Computed values

compound	space group	system	experimental value	functional	result
Zr$_3$SiO$_8$	I-42m	-	-	DFT-r2SCAN	calculated density 5.53 g/cm^3; formation energy ΔE$_{cp}$ relative to the most competing phases 47 meV atom⁻¹; cohesive energy of the solid 7.24 eV/atom
ThOTe	P4/nmm	no spin	ThOTe (PbFCl type, P4/nmm): density 9.72 g/cm³ (X-ray density, X-ray diffraction)	DFT-r2SCAN	calculated density 8.52 g/cm^3; cohesive energy of the solid 6.57 eV/atom
MgSi7C7	P3m1	-	-	DFT-PBEsol	calculated density 3.06 g/cm^3; formation energy ΔE$_{cp}$ relative to the most competing phases 75 meV atom⁻¹
ErHSe	P-6m2	-	-	DFT-r2SCAN	calculated density 8.54 g/cm^3; formation energy ΔE$_{cp}$ relative to the most competing phases -113 meV atom⁻¹
ScNb5C6	P-3m1	-	-	DFT-r2SCAN	calculated density 7.05 g/cm^3; formation energy ΔE$_{cp}$ relative to the most competing phases 29 meV atom⁻¹; cohesive energy of the solid 7.51 eV/atom; D(E$_F$) 0.29 per eV per atom
Bi$_3$Co$_2$NbO$_9$	P2$_1$/c	-	-	r2SCAN+U	calculated density 8.53 g/cm^3
Li$_5$Ag$_2$As	P4/mmm	-	-	DFT-r2SCAN	calculated density 4.42 g/cm^3; formation energy ΔE$_{cp}$ relative to the most competing phases 105 meV atom⁻¹; cohesive energy of the solid 2.45 eV/atom; D(E$_F$) 0.18 per eV per atom
ScMo$_2$SiS$_7$	P312	-	-	DFT-r2SCAN	calculated density 3.45 g/cm^3; cohesive energy of the solid 4.85 eV/atom
Dy$_2$MgSi$_2$	P4/mbm	-	-	DFT-r2SCAN	calculated density 6.25 g/cm^3; formation energy ΔE$_{cp}$ relative to the most competing phases -53 meV atom⁻¹; D(E$_F$) 0.29 per eV per atom
Ti$_7$Pd$_9$Sb$_9$	P-4n2	-	-	DFT-r2SCAN	calculated density 7.56 g/cm^3; formation energy ΔE$_{cp}$ relative to the most competing phases 8 meV atom⁻¹; cohesive energy of the solid 4.35 eV/atom; D(E$_F$) 0.42 per eV per atom
Os$_4$Ga$_{12}$Al	C2/m	-	-	DFT-r2SCAN	calculated density 10.23 g/cm^3; formation energy ΔE$_{cp}$ relative to the most competing phases 131 meV atom⁻¹; cohesive energy of the solid 4.27 eV/atom; D(E$_F$) 0.26 per eV per atom
La2CuSiSe	P63/mmc	-	-	DFT-r2SCAN	calculated density 6.12 g/cm^3; formation energy ΔE$_{cp}$ relative to the most competing phases -49 meV atom⁻¹; cohesive energy of the solid 5.16 eV/atom; D(E$_F$) 0.53 per eV per atom
W$_3$FeB$_3$	Cmcm	-	-	DFT-r2SCAN	calculated density 14.69 g/cm^3; formation energy ΔE$_{cp}$ relative to the most competing phases 5 meV atom⁻¹; cohesive energy of the solid 7.11 eV/atom; D(E$_F$) 0.37 per eV per atom
TiW$_2$Tc	Pmma	-	-	DFT-r2SCAN	calculated density 13.82 g/cm^3; formation energy ΔE$_{cp}$ relative to the most competing phases 34 meV atom⁻¹; cohesive energy of the solid 6.99 eV/atom; D(E$_F$) 0.46 per eV per atom
MgMnF$_4$	Cmmm	-	-	r2SCAN+U	calculated density 3.57 g/cm^3; formation energy ΔE$_{cp}$ relative to the most competing phases 13 meV atom⁻¹
AlTiNbO$_6$	Pc	-	-	BEEF-vdW	calculated density 4.52 g/cm^3
Li5Ni2Si2	P-3m1	-	-	DFT-r2SCAN	calculated density 3.00 g/cm^3; formation energy ΔE$_{cp}$ relative to the most competing phases 59 meV atom⁻¹; cohesive energy of the solid 3.24 eV/atom; D(E$_F$) 0.36 per eV per atom
PbY$_3$Mn$_4$Te$_{20}$	Pmm2	-	-	r2SCAN+rVV10	calculated density 6.09 g/cm^3; formation energy ΔE$_{cp}$ relative to the most competing phases 68 meV atom⁻¹; cohesive energy of the solid 3.47 eV/atom; D(E$_F$) 0.31 per eV per atom
Mg$_2$TaN$_2$	P-3m1	-	-	r2SCAN+rVV10	calculated density 6.90 g/cm^3; formation energy ΔE$_{cp}$ relative to the most competing phases 181 meV atom⁻¹; cohesive energy of the solid 5.27 eV/atom; D(E$_F$) 0.29 per eV per atom
Ti$_5$Si$_3$	I4/mcm	-	Ti5Si3 (P63/mcm): density 4.32 g/cm³ (pycnometry)	DFT-r2SCAN	calculated density 4.37 g/cm^3; cohesive energy of the solid 5.43 eV/atom; D(E$_F$) 0.682 per eV per atom
YScTe$_2$	P-3m1	-	-	DFT-r2SCAN	calculated density 5.83 g/cm^3; formation energy ΔE$_{cp}$ relative to the most competing phases 13 meV atom⁻¹; cohesive energy of the solid 4.61 eV/atom; D(E$_F$) 0.64 per eV per atom
Mo$_8$BS$_{16}$Cl$_3$	R32	-	-	r2SCAN+rVV10	calculated density 4.17 g/cm^3; formation energy ΔE$_{cp}$ relative to the most competing phases 12 meV atom⁻¹; cohesive energy of the solid 4.84 eV/atom
PaRuGe	P2$_1$/m	-	-	DFT-r2SCAN	calculated density 11.84 g/cm^3; formation energy ΔE$_{cp}$ relative to the most competing phases -4 meV atom⁻¹; cohesive energy of the solid 6.21 eV/atom; D(E$_F$) 0.74 per eV per atom
CsHgSbTe$_3$	P2$_1$/c	-	-	DFT-r2SCAN	calculated density 5.87 g/cm^3; formation energy ΔE$_{cp}$ relative to the most competing phases -25 meV atom⁻¹; cohesive energy of the solid 2.28 eV/atom
Cu$_3$AlTe$_2$I$_2$	P-4m2	-	-	DFT-r2SCAN	calculated density 5.50 g/cm^3; formation energy ΔE$_{cp}$ relative to the most competing phases 60 meV atom⁻¹; cohesive energy of the solid 3.10 eV/atom
Tl$_3$Ti(AsO$_4$)$_3$	P2$_1$3	-	-	DFT-r2SCAN	calculated density 6.29 g/cm^3; formation energy ΔE$_{cp}$ relative to the most competing phases 22 meV atom⁻¹; cohesive energy of the solid 4.33 eV/atom
Th$_4$CSe$_3$	R-3m	-	-	DFT-r2SCAN	calculated density 9.98 g/cm^3; formation energy ΔE$_{cp}$ relative to the most competing phases 28 meV atom⁻¹; cohesive energy of the solid 6.34 eV/atom; D(E$_F$) 0.59 per eV per atom
PdPb$_3$Bi$_2$	P4/nmm	-	-	optB86b-vdW	calculated density 11.47 g/cm^3; formation energy ΔE$_{cp}$ relative to the most competing phases 20 meV atom⁻¹; D(E$_F$) 0.48 per eV per atom
Li4YZnP3	R3m	-	-	r2SCAN+rVV10	calculated density 3.19 g/cm^3; cohesive energy of the solid 3.54 eV/atom
Ag$_4$CdSn	Amm2	-	-	DFT-PBEsol	calculated density 10.06 g/cm^3; formation energy ΔE$_{cp}$ relative to the most competing phases 10 meV atom⁻¹; D(E$_F$) 0.29 per eV per atom
WAs2	C2/m	no spin	-	DFT-HSE06	calculated density 11.07 g/cm^3
GaAl3Sb4	I-42m	-	-	r2SCAN+rVV10	calculated density 4.56 g/cm^3; formation energy ΔE$_{cp}$ relative to the most competing phases 2 meV atom⁻¹; cohesive energy of the solid 3.41 eV/atom